LDA run on trigonal Sn3Hf2Te10 in #164, (0001)-plane biaxial strain: +2% finished: density of states within about 0.4 eV of the Fermi energy = 0.430 states/eV per atom
PBEsol run on orthorhombic ZnNiPt2 in #47, AFM, alternating (010) planes finished: density of states within about 0.4 eV of the Fermi energy = 1.105 states/eV per atom, largest local magnetic moment (spin contribution) = 0.608 Bohr magnetons, E − E(FM start) = 9.21 meV per Ni atom
LDA run on orthorhombic Ga2CuTe4 in #40 finished: density of states within about 0.4 eV of the Fermi energy = 0.377 states/eV per atom
r2SCAN+SOC run on triclinic C18H12AgS12 in #2 finished: density of states within about 0.4 eV of the Fermi energy = 0.132 states/eV per atom
PBEsol run on CuIn3 in P3m1 finished: density of states within about 0.4 eV of the Fermi energy = 0.407 states/eV per atom
r2SCAN run on monoclinic La8P4Se2S in #12 finished: density of states within about 0.4 eV of the Fermi energy = 0.547 states/eV per atom
rev-vdW-DF2 run on monoclinic MoW2ZrSe3S5 in #6, -0.5% axial strain in the [100] direction finished: density of states within about 0.4 eV of the Fermi energy = 0.316 states/eV per atom, E_strained − E_unstrained = 0.284 meV atom⁻¹, uniaxial normal stress (compression negative) = -0.841 GPa
r2SCAN+rVV10+SOC run on monoclinic In3AgAu2Y2Ca in #8 finished: density of states within about 0.4 eV of the Fermi energy = 0.414 states/eV per atom
r2SCAN run on Pd2Au5AgHg in P1 finished: density of states within about 0.4 eV of the Fermi energy = 0.320 states/eV per atom
HSE06 run on monoclinic ZrTa4CrB6 in #10 finished: density of states within about 0.4 eV of the Fermi energy = 0.195 states/eV per atom
PBEsol run on Sc5GeSeS4 in C2/m, +1.2% biaxial strain in the (010) plane finished: density of states within about 0.4 eV of the Fermi energy = 0.220 states/eV per atom, E_strained − E_unstrained = 3.355 meV atom⁻¹, average in-plane stress (tensile positive) = 2.212 GPa
HSE06 run on trigonal PbSi5CGe5 in #156 finished: density of states within about 0.4 eV of the Fermi energy = 0.108 states/eV per atom
HSE06 run on cubic ScB12 (scandium dodecaboride) in #225, under 1.5 GPa finished: density of states within about 0.4 eV of the Fermi energy = 0.066 states/eV per atom
MS1 run on NbSn2PtSe8 in P2/m, on the lattice of NbSn2PtS8 finished: density of states within about 0.4 eV of the Fermi energy = 0.301 states/eV per atom
HSE06+D3(BJ) run on hexagonal VNb3S8 in #187 finished: density of states within about 0.4 eV of the Fermi energy = 0.237 states/eV per atom, spin polarization near EF = -51.41 %, largest local magnetic moment (spin contribution) = 1.144 Bohr magnetons
PBEsol run on cubic GaCoFeRu in #216 finished: density of states within about 0.4 eV of the Fermi energy = 0.769 states/eV per atom, spin polarization near EF = 24.45 %, largest local magnetic moment (spin contribution) = 2.789 Bohr magnetons
LDA run on trigonal Al2Ag6Ni3Ir in #156 finished: density of states within about 0.4 eV of the Fermi energy = 0.636 states/eV per atom
r2SCAN+D3(BJ) run on InSbTe3 in Cmm2 finished: density of states within about 0.4 eV of the Fermi energy = 0.314 states/eV per atom, energy per atom referenced to the Cmc21 atomic arrangement = 29.98 meV atom⁻¹
r2SCAN run on orthorhombic Ir3Mo in #63 finished: density of states within about 0.4 eV of the Fermi energy = 0.602 states/eV per atom
HSE06 run on Pb3In2Zn2P4 in P-3m1 finished: density of states within about 0.4 eV of the Fermi energy = 0.209 states/eV per atom
r2SCAN run on monoclinic Ag2V in #12 finished: density of states within about 0.4 eV of the Fermi energy = 0.581 states/eV per atom
rev-vdW-DF2 run on Ti3TaSe8 in P-3m1 finished: density of states within about 0.4 eV of the Fermi energy = 0.429 states/eV per atom
r2SCAN-L run on rhombohedral Ga4Co3Pt in #146, without spin polarization finished: density of states within about 0.4 eV of the Fermi energy = 0.835 states/eV per atom
optB88-vdW run on Ta3ReS6Se2 in Imm2, +1.5% biaxial strain in the (010) plane finished: density of states within about 0.4 eV of the Fermi energy = 0.389 states/eV per atom